DFT results

r2SCAN gives a Pb-on-Sb substitution in Pd3Pt4Sb in C2/m, no. 12 (1/4 substitution) an a-axis lattice constant of 5.661 Å, a lattice constant b of 5.661 Å, a lattice constant c of 8.372 Å, an avg. dopant–NN distance (12 neighbors) of 2.849 Å and a relative variation of the volume per atom of 0.498 %. PBEsol predicts that a GaSrBa2(110) slab in P4/mmm, no. 123 (14.5-Å-thick slab) has a surface energy σ of 0.4 J/m2. r2SCAN predicts that NbCaO3 in R3c, no. 161 has an a-axis lattice constant of 5.598 Å and a lattice constant c of 13.72 Å. PBEsol gives ZnLiIrMg in F222, no. 22 (remark: doubtful: the cell and its end members may not have kept one structure) an energy of mixing ΔE_mix (reference states: MgIrZn2 and MgIrLi2, both in space group I4/mmm) of -49.62 meV per atom. PBEsol gives Sn6Cu2Au3Co in C2/m, no. 12 a lowest zone-center optical phonon frequency (negative if imaginary) of 37.37 cm-1. HSE06 gives a neutral vacant Ru site in Ru2LaSrSi2 in P4mm, no. 99 (24-atom supercell, referenced to the pure elements) (remark: doubtful: it includes the strain energy of another functional's geometry) a formation energy E_f of 2.8 eV. LDA predicts that a Nb-on-Sc substitution (next to 10 Al and 3 Cu) in Al4CuPdSc2 in Amm2, no. 38 (1/8 substitution) (remark: doubtful: it includes the strain energy of another functional's geometry) has a substitution energy of 1.2 eV. HSE06 predicts that the (11-20) surface of In3AlN3P in P3m1 (8.9 Å film) has an electron affinity (EA) of 4.2 eV. HSE06 predicts that an ordered ScTe0.5S0.5(11-20) slab in P6_3/mmc, no. 194 (3.8-Å-thick slab) (remark: doubtful: it includes the strain energy of another functional's geometry) has a surface energy σ of 0.6 J/m2. PBEsol predicts that a HgP2(11-20) slab in P6_3/mmc, no. 194 (6.6-Å-thick slab) (remark: doubtful) has a density of electronic states g(E) within roughly 0.2 eV on either side of the Fermi level of 0.381 states/eV per atom. PBEsol gives a neutral vacant Au site in Au3NiAs8 in R-3, no. 148 (24-atom supercell) a density of electronic states g(E) within roughly 0.4 eV on either side of the Fermi level of 0.392 states/eV per atom. r2SCAN predicts that a neutral vacant Si site in ordered TiSi0.5Ge1.5 in C222, no. 21 (36-atom supercell) has an average outward breathing displacement of the defect's nearest neighbours of -0.020 Å and a largest displacement of a host atom of 0.135 Å. rVV10 gives PtV2Te6 in C2/m a net magnetic moment μ of 0.3 μB per atom. HSE06 predicts that a neutral Cu-on-Al antisite in BaCu2Al3 in P6/mmm (36-atom cell) has a density of electronic states g(E) within roughly 0.4 eV on either side of the Fermi level of 0.329 states/eV per atom. MACE-MPA-0 (machine-learned potential) gives O substituting for N (site 4 of 4) in Ta3Nb5C4N4 in Cm (1 in 12) a substitution energy of -1.6 eV. PBEsol+D3(BJ) predicts that Ba2ZnNAs in P21/m has a formation energy from the elements of -1.0 eV/atom.